{"formula": "Mo2Co(101)", "sg": "I4/mcm, no. 140", "case": "7.4 Å slab", "xc": "PBE", "density of states within about 0.2 eV of the Fermi level [states/eV per atom]": 1.222}
{"formula": "CaV2As2", "sg": "P-3m1", "case": "(11-20) surface, 5.9 Å film", "xc": "PBE", "density of states within about 0.2 eV of the Fermi level [states/eV per atom]": 0.692}
{"formula": "niobium(IV) selenide", "sg": "P63/mmc, no. 194", "case": "nanosheet, 2-layer stack", "xc": "r²SCAN", "density of states within about 0.2 eV of the Fermi level [states/eV per atom]": 0.726}
{"formula": "Nb5Sb4(001)", "sg": "I4/m, no. 87", "case": "3.6 Å slab", "xc": "PBE", "density of states within about 0.2 eV of the Fermi level [states/eV per atom]": 0.894}
{"formula": "palladium monosilicide(001)", "sg": "Pmmn, no. 59", "case": "5.0 Å slab", "xc": "vdW-DF", "density of states within about 0.2 eV of the Fermi level [states/eV per atom]": 0.408}
{"formula": "ZrCo6Ge6(10-11)", "sg": "P6/mmm, no. 191", "case": "11.5 Å slab", "xc": "PBE", "density of states within about 0.2 eV of the Fermi level [states/eV per atom]": 0.691}
{"formula": "metallic silver", "case": "(0001) surface slab, t ≈ 14 Å, outermost Ag atoms replaced with Fe", "xc": "LDA", "density of states within about 0.2 eV of the Fermi level [states/eV per atom]": 1.139, "spin polarisation near the Fermi level [%]": -70.47}
{"formula": "nickel monosilicide(001)", "sg": "Pmmn, no. 59", "case": "14.0 Å slab", "xc": "RPBE", "density of states within about 0.2 eV of the Fermi level [states/eV per atom]": 0.429}
{"formula": "indium mononitride", "case": "(110) surface slab, film thickness ~8 Å", "xc": "PBEsol", "density of states within about 0.2 eV of the Fermi level [states/eV per atom]": 0.245}
{"formula": "elemental tin(111)", "sg": "Fm-3m, no. 225", "case": "5.6 Å slab", "xc": "PBEsol", "density of states within about 0.2 eV of the Fermi level [states/eV per atom]": 0.396}
{"formula": "SrGa2H2", "sg": "P-3m1, no. 164", "xc": "PBE", "density of states within about 0.2 eV of the Fermi level [states/eV per atom]": 0.051}
{"formula": "rhombohedral Sb", "sg": "R-3m", "case": "(0001) surface, 11.0 Å film", "xc": "PW91", "density of states within about 0.2 eV of the Fermi level [states/eV per atom]": 0.066}